Calculated properties

FeAl3O6 in P-6m2, #187 / r2SCAN+rVV10 / net moment 0.00 μB/atom
CaInO(AsO4) in P-1, #2 / r2SCAN+U+rVV10 / net moment 0.00 μB/atom
YNiHfN3 in Fddd, #70 / r2SCAN meta-GGA / net moment 0.00 μB/atom
Y2TaTe5 in P312 / r2SCAN+rVV10 (remark: the magnetic order is undecided) / net moment 0.00 μB/atom
InZr3N5 in C2/m, #12 / r2SCAN meta-GGA / net moment 0.00 μB/atom
Ca3Y3Ni4Al6O24 in R-3c / r2SCAN meta-GGA / net moment 0.03 μB/atom
ZrNb3Mn4Sb4 in P-43m, #215 / DFT (PBEsol) / net moment 0.41 μB/atom
Rb4K2Zr2Se2BrClF8 in P4mm / r2SCAN meta-GGA / net moment 0.00 μB/atom
IrTeF7 in P1, #1 / r2SCAN+rVV10 / net moment 0.00 μB/atom
Zr7NbCoPd8Pb8 in R3m, #160 / r2SCAN meta-GGA (remark: the magnetic order is undecided) / net moment 0.08 μB/atom
Cs2EuO2 in Pbcn, #60 / r2SCAN meta-GGA / net moment 0.00 μB/atom
BaZrWN4 in R-3 / r2SCAN meta-GGA / net moment 0.00 μB/atom
ZnGe2MoO8 in P2 / r2SCAN meta-GGA / net moment 0.00 μB/atom
Ni2O(SO4)2·9H2O in P1, #1 / r2SCAN+rVV10 (remark: the magnetic order is undecided) / net moment 0.07 μB/atom
VCrGe2 in C2/m, #12 / r2SCAN meta-GGA / net moment 0.00 μB/atom
TcOsSb4 in P2/m, #10 / r2SCAN meta-GGA / net moment 0.17 μB/atom
Zr5O3 in Cmc2_1, #36 / r2SCAN meta-GGA / net moment 0.00 μB/atom
CaSn2 in Cmcm, #63 / r2SCAN+rVV10 / net moment 0.00 μB/atom
Mn2CoPd2 in I4/mmm, #139 / r2SCAN meta-GGA (remark: the magnetic order is undecided) / net moment 0.00 μB/atom
α-Mn2O3 in Pbca, #61 / r2SCAN+U / net moment 1.60 μB/atom
IrO3F in P2_1/c, #14 / r2SCAN+rVV10 / net moment 0.00 μB/atom
LaGe3N5 in P2_12_12_1, #19 / r2SCAN meta-GGA / net moment 0.00 μB/atom
MgCr2ZrTe5 in C2/m, #12 / r2SCAN+rVV10 (remark: the magnetic order is undecided) / net moment 0.58 μB/atom
GeTeS in P2_1/c, #14 / r2SCAN meta-GGA / net moment 0.00 μB/atom
CaCu3HfTc3O12 in R-3, #148 / HSE06 hybrid DFT / net moment 0.30 μB/atom
Heusler ScPt2In / r2SCAN meta-GGA / net moment 0.00 μB/atom
Ta3Fe2Si in Fd-3m, #227 / r2SCAN meta-GGA / net moment 0.00 μB/atom
Co9Ge in R32, #155 / r2SCAN meta-GGA / net moment 1.56 μB/atom
Sm4EuNi3C in P2_1/m, #11 / r2SCAN meta-GGA (remark: 4f moments left out; the magnetic order is undecided) / net moment 0.00 μB/atom
ZnO in Pa-3, #205 / r2SCAN meta-GGA / net moment 0.00 μB/atom; vs experiment: ZnO (P63mc): saturation moment per atom 0.0045 μB (298 K, defect-induced, 480 nm sputtered oxygen-tuned film; thicker films diamagnetic, SQUID magnetometry)
SrHgSb2O7 in Imma, #74 / HSE06 hybrid DFT / net moment 0.00 μB/atom
C11b FeAl2 / r2SCAN meta-GGA / net moment 0.00 μB/atom